DFT results

- Y4Ni3Al (No. 25): r2SCAN net magnetic moment 0.00 μB per atom
- Ni5SnAs2 (No. 71): r2SCAN net magnetic moment 0.00 μB per atom
- La11Sn10 (No. 139): r2SCAN net magnetic moment 0.00 μB per atom
- Ce2NiPtSn2 (No. 26): r2SCAN (remark: the magnetic order is undecided) net magnetic moment 0.00 μB per atom
- Sc4Pt3Al16 (No. 123): r2SCAN net magnetic moment 0.00 μB per atom
- Fe3GaGe2 (P6/mmm): r2SCAN net magnetic moment 0.00 μB per atom
- Ag3Pb (No. 139): r2SCAN net magnetic moment 0.00 μB per atom
- BaGa2SiSe6 (No. 1): r²SCANh net magnetic moment 0.00 μB per atom
- SrLu2S4 (No. 62): HSE06+D3 net magnetic moment 0.00 μB per atom
- Ta2C (No. 60): r2SCAN net magnetic moment 0.00 μB per atom
- Ge2WO5 (No. 14): r2SCAN net magnetic moment 0.00 μB per atom
- hexagonal Ga2S3 (No. 169): r²SCANh net magnetic moment 0.00 μB per atom
- CdInPSe (R3m): r²SCAN+rVV10 net magnetic moment 0.00 μB per atom
- GeS2 (No. 122): HSE06 net magnetic moment 0.00 μB per atom
- BaLa4Ti4O15 (No. 158): r2SCAN net magnetic moment 0.00 μB per atom
- Cu2InS3 (No. 43): r2SCAN net magnetic moment 0.00 μB per atom
- Sr7Mn7O20 (No. 10): r²SCAN+U net magnetic moment 0.00 μB per atom
- TiGe2O6 (No. 136): r2SCAN net magnetic moment 0.00 μB per atom
- Pd2InAl (No. 123): r2SCAN net magnetic moment 0.00 μB per atom
- Nd2GeO5 (No. 14): r2SCAN (remark: 4f moments left out) net magnetic moment 0.00 μB per atom
- TmMoO4F (P21/c): r²SCAN+rVV10 (remark: 4f moments left out) net magnetic moment 0.00 μB per atom
- ZnAlPSe (No. 160): r²SCAN+rVV10 net magnetic moment 0.00 μB per atom
- As3Te2S (No. 164): vdW-DF-cx net magnetic moment 0.00 μB per atom
- Ni3In2S2 shandite: r²SCAN+rVV10 net magnetic moment 0.00 μB per atom